Computed values

| Formula | Symmetry | System | Functional | E_surf [J/m2] |
|---|---|---|---|---|
| SrCaO4(010) surface | C2/m | 9.5 Å film | r2SCAN+D4 | 0.77 |